We ran r2SCAN meta-GGA on Gd incorporated on the Si sublattice in zincblende silicon carbide (in the q = -1 charge state) and found that its displacement of Gd from the lattice site is 0.00 Å.